We ran GGA-PBE on Ir2NiCoAl8 (C222) and found that its N(E) within ~0.4 eV of E_F is 0.476 states/eV per atom.

We ran DFT-LDA on CuAu-ordered GaAlN2 and found that its m_h* (harmonic average over directions) is 0.520 m0.

We ran PBEsol+D3(BJ) on silver selenide (Ag2Se) (Pn-3m) (at 0.5 GPa) and found that its theoretical lowest direct bandgap is 1.534 eV. Experiment gives Ag2Se (P212121) at ambient pressure a band gap of 0.07 eV (approximate).

We ran GGA-PBEsol on PtNiCu4Ga4 (P4mm) and found that its formation energy is -0.15 eV/atom.

We ran GGA-PBEsol on the zirconium tungsten oxide ZrWO5 (Pm) ((100) in-plane biaxial strain of -3%) and found that its mean in-plane normal stress in the tension-positive convention is -6.708 GPa.

When Hf2N2O (C2/c) ((001) in-plane biaxial strain of -2%) is calculated with r²SCAN (remark: doubtful), the m_h* (harmonic average over directions) is 0.732 m0.

We ran rev-vdW-DF2 on WSiC2 (P3m1) (P3m1 order with 25% unlike pairs) and found that its N(E) within ~0.4 eV of E_F is 0.360 states/eV per atom.

We ran PBE+D3(BJ) on In3PSb2 (I-4m2) ((001) in-plane biaxial strain of +1%) and found that its mean atomic volume is 32.3 Å³/atom.

We ran PET-OMAD-S (machine-learned potential) on hafnium diselenide (HfSe2) (P21/c) ((100) in-plane biaxial strain of -2%) and found that its elastic strain energy is 7.074 meV per atom and its mean in-plane normal stress in the tension-positive convention is -2.619 GPa.

We ran GGA-PBEsol on magnesium antimonide (Mg3Sb2) (Pn-3m) and found that its formation energy is -0.25 eV/atom. As measured, Mg3Sb2 (P-3m1) has a formation enthalpy of -68 kcal/mol.

When intermetallic RhAl3 (Pm-3m) (-1% axial strain in the [111] direction) is calculated with PET-OMat-S (machine-learned potential), the mean atomic volume is 14.5 Å³/atom.

When a free-standing 2D crystal of SnSSe (biaxial in-plane strain ε = +2.4%) is calculated with GGA-PBEsol (remark: doubtful), the conduction band minimum below the vacuum level is 5.22 eV.

When the indium gallium telluride InGa3Te4 (P3m1) is calculated with GGA-PBEsol (remark: doubtful: it includes the strain energy of another functional's geometry), the formation energy is -0.29 eV/atom.

We ran SevenNet-l3i5+D3(BJ) (machine-learned potential) on Ge2CO6 (C2) (-1.6% biaxial strain in the (001) plane) and found that its elastic strain energy is 2.038 meV per atom and its mean in-plane normal stress in the tension-positive convention is -1.814 GPa.

We ran GGA-PBEsol on NaMoSO (R3m) and found that its bulk modulus K is 102 GPa.

We ran GGA-PBE on hafnium silicate (HfSiO4) (Pmmm) (at 5 GPa) and found that its theoretical E_g is 1.92 eV. In experiments on HfSiO4 (amorphous) at ambient pressure, the band gap is 6.0 eV.